Simulation summary

- zinc-blende InP: LDA average electron effective mass 0.04 m0 [measured: electron mass = 0.077 m_e (conductivity)]
- alpha-WC: GGA-PBE (remark: without LO-TO splitting) ω_max(Γ) 601 cm-1